We ran r2SCAN+rVV10 on the Ge1 Hg2 Te4(101) surface (space group I4̄, no. 82) (remark: may be polar) and found that its surface energy is 0.41 J/m2.
We ran r²SCAN on Cu3 Ta1 (space group P4/mmm, no. 123) and found that its bulk modulus is 170 GPa.
We ran r2SCAN+U on O4 Os1 V1 (space group Cmmm, no. 65) and found that its energy of formation is -1.79 eV/atom.
We ran r2SCAN+rVV10, from the optical spectrum on Ta2As (space group Pnnm) and found that its plasma energy of the free electrons is 2.81 eV.
When the Br5 Sn2 Tl1(001) surface (space group I4/mcm, no. 140) is calculated with r2SCAN+rVV10, the surface energy is 0.21 J/m2.
We ran r2SCAN, from the optical spectrum on Li1 Mg2 P1 Sb1 (space group Cmcm, no. 63) and found that its plasma energy of the free electrons is 4.00 eV.
When ScPt2In (space group Fm-3m) is calculated with r²SCAN, the shear modulus is 27.6 GPa and the Young's modulus is 78.2 GPa.
We ran PBE0 on Er2 O12 W3 (space group Ia3̄d, no. 230) and found that its electronic permittivity is 2.68, its lowest optical vibration at Γ is 22 cm⁻¹ and its highest vibration at Γ, with the longitudinal shift is 1023 cm⁻¹.